Computed values

## monoclinic MoTi4Zr2N7(100) (C2/m, #12), 9.6 Å slab
DFT (r2SCAN) results
remark: doubtful: it includes the strain energy of another functional's geometry
surface energy: 2.15 J/m²

## trigonal ordered Mg0.125Hg0.25Zn0.625S (P3m1, #156), v_{Hg}^{0} center (site 1 of 2), 48-atom cell, chemical potentials of the pure elements
PET-MAD-S 1.6+D3(BJ) (machine-learned potential) results
formation energy: 2.13 eV

## monoclinic ZnSnS2 (Cm, #8), free-standing 2D crystal, 3-layer
HSE06+D3 results
remark: doubtful
electron affinity: 4.00 eV

## orthorhombic Pt7CuBa4 (Cmm2, #35), dopants close together
DFT (PBEsol) results
density of states within about 0.4 eV of the Fermi level: 0.458 states/eV per atom
interaction energy of the pair (negative for attraction): 0.094 eV

## DyMoB4 (Pbam), (010) surface, 11.6 Å film
PBEsol+U+SOC results
work function: 4.30 eV

## monoclinic Ti3Sr2O8 (C2/m, #12), In_{Ti} center (site 2 of 2), site fraction 1/6
DFT (r2SCAN) results
lattice constant a: 11.89 Å
lattice constant b: 6.235 Å
lattice constant c: 5.176 Å
mean distance from the doped site to its 6 nearest neighbours: 2.178 Å
change in volume per atom: 3.614 %

## orthorhombic Zr3GeO(100) (Cmcm, #63), 7.0 Å slab
r2SCAN+D3(BJ) results
density of states within about 0.2 eV of the Fermi level: 0.656 states/eV per atom

## TiTa4W5 (P4/mmm), (101) surface, 9.4 Å film
DFT (r2SCAN) results
density of states within about 0.2 eV of the Fermi level: 0.802 states/eV per atom

## triclinic VTi2Ta3C6 (P-1, #2), N_{i}^{0} center, 24-atom supercell
DFT (r2SCAN) results
density of states within about 0.4 eV of the Fermi level: 0.331 states/eV per atom

## HfIrGe (P63mc)
DFT (r2SCAN) results
lattice constant a: 4.249 Å
lattice constant c: 6.588 Å

## Ti3Ge2 (P4/mbm)
DFT (PBEsol) results
density of states within about 0.2 eV of the Fermi level: 0.861 states/eV per atom

## tetragonal CuAgSc4(110) (P4/mmm, #123), 9.1 Å slab
vdW-DF-cx results
remark: doubtful: it includes the strain energy of another functional's geometry
surface energy: 1.42 J/m²

## tetragonal In2BaTe4 (I422, #97), v_{Te}^{0} center, 28-atom cell, chemical potentials of the pure elements
DFT (PBEsol) results
formation energy: 1.60 eV

## MnCu2Ga3 (P4/mmm)
hybrid DFT (HSE06) results
magnetic moment: 0.58 μB per atom

## delafossite YCuO2 (R-3m), (10-10) surface, 4.1 Å film
DFT-LDA results
work function: 4.83 eV

## monoclinic Ge6Si5C3 (Cm, #8), P_{C} center (next to 4 Ge), site fraction 1/6
hybrid DFT (HSE06) results
density of states within about 0.4 eV of the Fermi level: 0.104 states/eV per atom

## tetragonal Ag2Pt3 (I4/mmm, #139)
GAM results
density of states within about 0.2 eV of the Fermi level: 1.129 states/eV per atom

## monoclinic ordered Hg0.5Zn0.5S0.75Se0.25(010) (Cm, #8), 6.0 Å slab
hybrid DFT (HSE06) results
calculated smallest direct gap: 2.632 eV

## orthorhombic Al4NiRh2Ru (Amm2, #38)
SOGGA results
density of states within about 0.4 eV of the Fermi level: 0.309 states/eV per atom

## tetragonal ordered Sr0.25Ca0.75Au (P4/mmm, #123), v_{Ca}^{0} center (site 2 of 3), 32-atom cell, chemical potentials of the pure elements
hybrid DFT (HSE06) results
remark: doubtful: it includes the strain energy of another functional's geometry
formation energy: 1.39 eV

## hexagonal Ti6ZrSb6 (P6/mmm, #191)
DFT (PBEsol) results
remark: without LO-TO splitting
highest zone-center phonon: 305 cm⁻¹

## rhombohedral NiPd2Co5 (R3m, #160), Al_{Co} center (site 2 of 5), 5% Al doping
DFT (r2SCAN) results
remark: doubtful: differences from other cells or methods may come from unequal k-meshes, smearings or other settings
net spin moment of the cell: 38.55 μB

## Sr3Ta2TiO9 (P-3m1)
DFT (PBEsol) results
density of states within about 0.4 eV of the Fermi level: 0.224 states/eV per atom

## monoclinic ordered In0.75Ga0.25P0.5Sb0.5 (Pm, #6), v_{In}^{0} center (site 1 of 3), 32-atom supercell
hybrid DFT (HSE06) results
density of states within about 0.4 eV of the Fermi level: 0.139 states/eV per atom

## ZrVNi (Amm2), neutral Ni vacancy (next to 2 Ni, 4 V and 6 Zr), 36-atom cell
r2SCAN+rVV10 results
density of states within about 0.4 eV of the Fermi level: 1.124 states/eV per atom

## monoclinic TiBa2Se4 (P2_1/m, #11), v_{Ba}^{0} center (11-fold site), 28-atom supercell
HSEsol results
calculated widest gap near the Fermi level: 2.216 eV
calculated gap between filled and empty levels: 0.175 eV
net spin moment of the cell: 2 μB
largest spin moment on one atom: 0.313 μB

## tetragonal CuCo2Mo (I4/mmm, #139)
HSE03 results
calculated band gap: 0.00 eV

## orthorhombic ZnPb3SSe3 (Amm2, #38)
HSE12 results
volume: 27.9 Å³ per atom

## hexagonal NiPd3(0001) (P6_3/mmc, #194), 8.8 Å slab
DFT (r2SCAN) results
mean distance to the nearest neighbour: 2.603 Å
distance between the film's outermost nuclei: 6.649 Å
shortest distance between two atoms: 2.588 Å

## rhombohedral ZnV2N(11-20) (R-3m, #166), 8.6 Å slab
hybrid DFT (HSE06) results
work function: 3.69 eV

## trigonal ordered Ba0.5Sr0.5PdP(11-20) (P-3m1, #164), 8.3 Å slab
HISS results
remark: doubtful
calculated smallest direct gap: 0.425 eV

## Ti2NbGe2 (P4/mbm), (100) surface, 10.2 Å film
BEEF-vdW results
density of states within about 0.2 eV of the Fermi level: 0.900 states/eV per atom